According to DFT-PBE, L12 lanthanum tristannide(111) surface [#221] (11.1 Å film) has a surface energy of 0.5 J/m2. According to DFT-PBE, zinc-blende aluminum arsenide(110) surface (16.2 Å film) has a surface energy of 0.7 J/m2. According to DFT-PBEsol, BiCu(10-10) surface [#194] (11.3 Å film) has a surface energy of 0.6 J/m2. At the MS2 level, lanthanum ditelluride(100) surface [#28] (6.8 Å film) (remark: doubtful: it includes the strain energy of another functional's geometry) shows a surface energy of 0.8 J/m2. At the PET-MAD-S 1.6 (machine-learned potential) level, the (11-20) surface of AgCuCl2 [P3m1] (5.9 Å film) shows a surface energy of 0.0 J/m2. According to PET-OMat-S (machine-learned potential), SnAlY2Si2(010) surface [#12] (4.2 Å film) has a surface energy of 0.9 J/m2. At the DFT-PBE level, the (110) surface of MnAu2Al [Fm-3m] (6.8 Å film) shows a surface energy of 1.0 J/m2. At the DFT-PBE level, PdNbSi(001) surface [#62] (11.2 Å film) shows a surface energy of 2.2 J/m2. At the DFT (LDA) level, C54 titanium disilicide(001) surface [#70] (6.4 Å film) (remark: doubtful: it includes the strain energy of another functional's geometry) shows a surface energy of 2.3 J/m2. At the DFT-r2SCAN level, ferroelectric sodium nitrite(100) surface (3.5 Å film) shows a surface energy of 0.2 J/m2. At the DFT-PBE level, GeSi3C3Sn(11-20) surface [#156] (6.8 Å film) shows a surface energy of 0.9 J/m2. At the DFT-PBE level, the (11-20) surface of W2MoN3 [P-6m2] (5.7 Å film) (remark: doubtful: it includes the strain energy of another functional's geometry) shows a surface energy of 1.9 J/m2. At the DFT-PBEsol level, AlInPAs(11-20) surface [#160] (6.1 Å film) shows a surface energy of 0.8 J/m2. According to DFT-PBE, NaCl-type yttrium monoselenide(001) surface (14.2 Å film) (remark: doubtful: it includes the strain energy of another functional's geometry) has a surface energy of 0.3 J/m2. According to DFT-PBE, the (11-20) surface of CoNiSi4 [R-3m] (3.8 Å film) has a surface energy of 1.4 J/m2. At the DFT-r2SCAN level, the (001) surface of W2MoSi6 [C222] (13.2 Å film) shows a surface energy of 2.1 J/m2.